First-principles data

Task: estimate the DFT-LDA result for InGaPSb (P3m1).
Answer: formation energy -0.1 eV/atom

Task: estimate the PET-OMat-S (machine-learned potential) result for lutetium gallium aluminum carbide (Lu₆GaAlC₂) (P4/mmm, #123).
Answer: formation energy -0.5 eV/atom

Task: estimate the r2SCAN meta-GGA result for indium aluminum oxide (InAlO₃) (R3c, #161).
Answer: formation energy -2.6 eV/atom

Task: estimate the r2SCAN meta-GGA result for ordered NbAs₀.₅P₀.₅ (Cm, #8) (remark: doubtful: it includes the strain energy of another functional's geometry).
Answer: formation energy -0.9 eV/atom

Task: estimate the r2SCAN meta-GGA result for ordered Mg₀.₆Zn₀.₄O (R3̄m, #166) (remark: doubtful: it includes the strain energy of another functional's geometry).
Answer: formation energy -2.4 eV/atom

Task: estimate the DFT-LDA result for tungsten titanium vanadium oxide (W₂TiVO₈) (Cmm2, #35) (remark: doubtful: it includes the strain energy of another functional's geometry).
Answer: formation energy -2.7 eV/atom

Task: estimate the rVV10 result for lead tin chloride (PbSnCl₆) (Pmma, #51).
Answer: formation energy -0.9 eV/atom

Task: estimate the PBE+D3(BJ) result for tungsten rhenium selenide (W₃ReSe₈) (Pmm2, #25).
Answer: formation energy -0.4 eV/atom

Q: What does r2SCAN meta-GGA give for the Ti-W-Ru compound TiWRu₂ (P4/mmm, #123)?
A: The formation energy is -0.3 eV/atom.

Task: estimate the DFT (PBE) result for Mg₂AsBr (R3m, #160).
Answer: formation energy -0.8 eV/atom

Task: estimate the DFT (PBEsol) result for wurtzite zinc telluride (P6₃mc, #186) (initial structure: wurtzite).
Answer: formation energy -0.4 eV/atom
When ZnTe (F-43m) is measured, the formation enthalpy is -28.1 kcal/mol (298 K).

Task: estimate the PBE+D3(BJ) result for GaAl (R-3m).
Answer: formation energy 0.0 eV/atom

Task: estimate the PBE+U result for indium manganese fluoride (InMnF₄) (I4/mcm, #140).
Answer: formation energy -2.5 eV/atom

Task: estimate the vdW-DF-cx result for gold silver indium germanide (AuAg₉InGe) (Pm, #6).
Answer: formation energy 0.0 eV/atom

Task: estimate the revPBE result for Co₂Ni₂GeSi₃ (Pm, #6) (remark: doubtful: it includes the strain energy of another functional's geometry).
Answer: formation energy -0.4 eV/atom

Task: estimate the DFT (PBEsol) result for SrLa₂P₂Cl₂ (Cc, #9).
Answer: formation energy -1.8 eV/atom